{"compound": "PbSnP₂", "space_group": "R3m, rhombohedral", "system": "(0001) in-plane biaxial strain of +1.5%", "method": "PBE+D3(BJ)", "hole effective mass m_h* harmonically averaged over directions [m0]": 0.414, "elastic strain energy [meV per atom]": 3.159, "mean in-plane stress (negative in compression) [GPa]": 1.100}
{"compound": "ScCu₂InO₄", "space_group": "C2/m, monoclinic", "method": "GGA-PBEsol", "remark": "doubtful", "hole effective mass m_h* harmonically averaged over directions [m0]": 3.346}
{"compound": "GaAl₂PAs₂", "space_group": "Imm2, orthorhombic", "system": "cell parameters taken from InAl₂PAs₂", "method": "PBE+D4", "hole effective mass m_h* harmonically averaged over directions [m0]": 0.172}
{"compound": "ordered Cd₀.₅Zn₀.₅S₀.₂Te₀.₈", "space_group": "Cm, monoclinic", "system": "(100) in-plane biaxial strain of +1%", "method": "DFT-LDA", "remark": "doubtful: the gap is so narrow that the bands may be inverted", "hole effective mass m_h* harmonically averaged over directions [m0]": 0.153}
{"compound": "TlGa3AlP5", "space_group": "R3m", "method": "r²SCAN", "hole effective mass m_h* harmonically averaged over directions [m0]": 0.267}
{"compound": "Fe₂GeS₂Se", "space_group": "Pc, monoclinic", "system": "-0.8% uniaxial strain parallel to [001]", "method": "AM05", "remark": "doubtful", "hole effective mass m_h* harmonically averaged over directions [m0]": 0.793}
{"compound": "YGaN₂", "space_group": "P3m1, trigonal", "method": "GGA-PBE", "remark": "doubtful", "hole effective mass m_h* harmonically averaged over directions [m0]": 5.854}
{"compound": "tin tetrafluoride", "space_group": "I4/mmm, tetragonal", "system": "pressure: 2 GPa", "method": "RPBE+D3", "remark": "doubtful", "hole effective mass m_h* harmonically averaged over directions [m0]": 3.091}
{"compound": "SrPbPI", "space_group": "Pmm2, orthorhombic", "method": "GLLB-SC", "hole effective mass m_h* harmonically averaged over directions [m0]": 1.008}
{"compound": "ordered Sn₀.₂Si₀.₈C", "space_group": "I-4m2, tetragonal", "method": "GGA-PBEsol", "remark": "doubtful", "hole effective mass m_h* harmonically averaged over directions [m0]": 0.524}
{"compound": "PbSbS₂Br", "space_group": "C2/m, monoclinic", "system": "-1% uniaxial strain parallel to [100]", "method": "WC", "remark": "doubtful", "hole effective mass m_h* harmonically averaged over directions [m0]": 0.699}
{"compound": "InSnBr₃", "space_group": "Pnma, orthorhombic", "method": "DFT-LDA", "hole effective mass m_h* harmonically averaged over directions [m0]": 0.690}
{"compound": "Pb2CO3Br2", "space_group": "P4/mbm", "system": "at 7.5 GPa", "method": "WC", "hole effective mass m_h* harmonically averaged over directions [m0]": 0.661}
{"compound": "PbGeO₂", "space_group": "Cmc2₁, orthorhombic", "method": "GGA-PBE", "remark": "doubtful", "hole effective mass m_h* harmonically averaged over directions [m0]": 2.290}
{"compound": "Ba₂SnTiO₆", "space_group": "P4mm, tetragonal", "system": "+1.5% shear deformation between [001] and [100]", "method": "GLLB-SC", "remark": "doubtful", "hole effective mass m_h* harmonically averaged over directions [m0]": 1.347}
{"compound": "defect chalcopyrite mercury selenogallate", "system": "(110) in-plane biaxial strain of -2%", "method": "PBE+D3(BJ)", "hole effective mass m_h* harmonically averaged over directions [m0]": 0.236}